Simulation summary

compound & theory & remark & cv (harmonic, 500 K) [J/g·K] & cv (harmonic, 600 K) [J/g·K] \\
\hline
amorphous germanium-tellurium-selenium (6 at.% Ge, 45 at.% Te and 49 at.% Se) & r2SCAN+rVV10 & a learned potential made the glass & 0.245 & 0.246 \\